DFT results

TPSS predicts that the ordered Ga0.5Al0.5N(100) surface in #29 (13.6 Å thin film) (remark: doubtful: it includes the strain energy of another functional's geometry) has a γ_surf of 1.98 J/m2.
r²SCAN+SOC gives the ZnAg2F5(010) surface in #63 (10.8 Å thin film) a γ_surf of 0.22 J/m2.
DFT (PBEsol) gives the Rh6Hf2C(111) surface in #225 (13.7 Å thin film) a γ_surf of 2.57 J/m2.
hybrid DFT (HSE06) predicts that the PtPS(110) surface in #198 (8.2 Å thin film) (remark: doubtful: it includes the strain energy of another functional's geometry) has a γ_surf of 0.53 J/m2.
DFT (r2SCAN) gives the Cd3Mg2S4Se(11-20) surface in #160 (8.2 Å thin film) a γ_surf of 0.50 J/m2.
DFT (PBEsol) predicts that the (11-20) surface of NaInSe2 in R-3m (6.0 Å film) has a γ_surf of 0.49 J/m2.
r²SCAN+SOC gives the Tl2Pd(101) surface in #140 (10.9 Å thin film) (remark: doubtful: it includes the strain energy of another functional's geometry) a γ_surf of 0.53 J/m2.
PET-OMat-S (machine-learned potential) predicts that the Al3Fe4Mn(110) surface in #123 (7.9 Å thin film) has a γ_surf of 2.10 J/m2.
hybrid DFT (HSE06) gives the Pt2IrNb3(110) surface in #123 (4.0 Å thin film) (remark: doubtful: it includes the strain energy of another functional's geometry) a γ_surf of 2.67 J/m2.
optB88-vdW gives the (001) surface of Nb2Mo3Si10 in Fmmm (11.4 Å film) (remark: doubtful: it includes the strain energy of another functional's geometry) a γ_surf of 2.13 J/m2.
r²SCAN+rVV10 predicts that the Pd2AsSe(001) surface in #14 (5.7 Å thin film) (remark: doubtful: it includes the strain energy of another functional's geometry) has a γ_surf of 1.01 J/m2.
HISS predicts that the SrBaLi2Sb2(11-20) surface in #164 (7.2 Å thin film) (remark: doubtful: it includes the strain energy of another functional's geometry) has a γ_surf of 0.68 J/m2.